First-principles data

C2H4* on Al-terminated θ-CuAl2(001) by rev-vdW-DF2 (remark: this method missed its lab check) -> adsorption energy (negative values indicate binding) -1.19 eV, formation energy relative to CH4(g) and H2(g) 1.17 eV
hydroxylated monoclinic ZrO2 (-111) surface with a bridging OH density of 4.5 nm⁻², (cyclopentadienyl)tris(dimethylamido)hafnium adsorbed, 1.33 nm² cell by r²SCAN+rVV10 (remark: a lower, reacted state exists; includes a rearrangement of the surface) -> nearest-neighbor distance from the molecule's Hf to surface O 2.10 Å, nearest-neighbor distance from the molecule's N to surface Zr 2.73 Å, nearest-neighbor distance from the molecule's N to surface H 1.99 Å, maximum Hf-N bond elongation upon adsorption 13 %, Bader charge of the adsorbate 0.03 e
amorphous mixed oxide of indium, gallium and zinc in the atomic proportions 4:1:1, O atom (bonded to 3 In; 3.61 Å from the defect) at an O vacancy holding one H (charge +1; as H on metal; the missing O was bonded to 4 In; nearest metals In at 2.0 Å, In at 2.1 Å, In at 2.2 Å, In at 2.8 Å and In at 3.7 Å) by HSE06 on r²SCAN geometries (remark: such values missed their lab check; a learned potential made the glass) -> ¹⁷O C_Q 5.14 MHz
surface reaction CH3CH2CH2CH_ads → CH3CH2CH2C_ads + H_ads on single-crystal Ru(0001) by optB88-vdW//rev-vdW-DF2 (remark: not checked against measurements) -> reaction energy E_rxn, non-interacting separate adsorbates -0.71 eV